Simulation summary

bare TiN(100), reaction [C6H5N]H* + Y(MeCp)3 → [C6H5N]Y(MeCp)2* + MeCpH (Y(MeCp)3 = tris(methylcyclopentadienyl)yttrium) at a full inhibitor layer of aniline (bound by aniline → C6H6N* + ½ H2; 4.5 per nm²), less one molecule per cell,, 1.78 nm² cell by r2SCAN+rVV10 (remark: not checked against measurements; from a constrained structure, not a true saddle) → transition-state energy (relative to the separated reactants) 2.93 eV, activation barrier (from the adsorbed state) 3.74 eV